Simulation summary

transition-state theory with Eckart tunneling on r2SCAN-D4//ωB97X-D3(BJ) gives the gas-phase silylation SiH2Cl2 + SiHCl3 → SiH2ClSiCl3 + HCl (remark: not checked against measurements) a log10 of the rate constant in cm³ molecule⁻¹ s⁻¹ (100 °C, high-pressure limit) of -47.2, a log10 of the rate constant in cm³ molecule⁻¹ s⁻¹ (200 °C, high-pressure limit) of -40.3, a log10 of the rate constant in cm³ molecule⁻¹ s⁻¹ (300 °C, high-pressure limit) of -35.7 and a log10 of the rate constant in cm³ molecule⁻¹ s⁻¹ (400 °C, high-pressure limit) of -32.5.
transition-state theory on ωB97M-V//r2SCAN+rVV10 predicts that the reaction O-H* + Hf(NMe2)4 → O-Hf(NMe2)3* + HNMe2 (Hf(NMe2)4 = tetrakis(dimethylamido)hafnium) at a full inhibitor layer of acetylacetone (enol) (bound by Hacac + OH* → C5H7O2* + H2O; 3.6 per nm²) on amorphous Al$_{2}$O$_{3}$ with 7.2 OH/nm² (1.11 nm² cell, gas at 10 Pa) (remark: not checked against measurements; from a constrained structure, not a true saddle; one patch of a glass that a learned potential made; the slab has a lower form; with estimated vibrations) has a log10 of the net rate per site in s⁻¹, ignoring competing reactions (150 °C) of -13.3, a log10 of the net rate per site in s⁻¹, ignoring competing reactions (250 °C) of -11.8 and a log10 of the net rate per site in s⁻¹, ignoring competing reactions (350 °C) of -10.7.
r2SCAN ΔSCF gives an O atom (bonded to 3 Hf at 2.00 to 2.08 Å; 3.1 Å from the defect's centre; 4.4 Å into the monoclinic HfO2(010) from the electrode's outer plane) at interstitial O (1.7 Å into the monoclinic HfO2(010) from the electrode's outer plane) in a stack of TiN(001)/m-HfO$_{2}$(010)/TiN(001) (+3.7 O/nm²) (remark: atoms' shifts narrowly missed their lab check; one small model of the interface; includes a wider rearrangement of the stack; the shift's zero is unsure by a few tenths of an eV) a core-level O 1s binding-energy shift (relative to the mean line 3 to 5.5 Å from the metal in the monoclinic HfO2(010) without the defect) of -0.13 eV.
HSE06 ΔSCF on r2SCAN geometries predicts that a Zn atom (neighbours O at 1.92, 1.96, 1.97 and 2.08 Å; nearest metal In at 2.89 Å; 2.33 Å from the defect) at interstitial H (charge +1; as a hydroxyl; nearest metals Zn at 2.3 Å, Zn at 2.4 Å, Zn at 2.5 Å, Zn at 2.6 Å and In at 2.7 Å) in amorphous In-Ga-Zn-O (In:Ga:Zn = 1:1:4) (remark: not checked against measurements; a learned potential made the glass; without the cell's charged background, about 0.2 eV higher per unit of positive charge) has a core-level Zn 2p binding-energy shift (relative to its element's mean in the defect-free film) of 0.16 eV.